Calculated properties

According to DD-PBE0 on HSE06 geometries, B at the Mg position in rock-salt MgO (charge 0, spin 1/2, about C3v symmetry, nucleus: Mg with 6 O at 2.03 to 2.12 Å and 1 B at 2.53 Å, 2.53 Å from the atom with the most spin, mean of 3 alike) has an e²qQ/h for ²⁵Mg of -1.65 MHz and a Voronoi spin population of the atom of 0.005 electrons.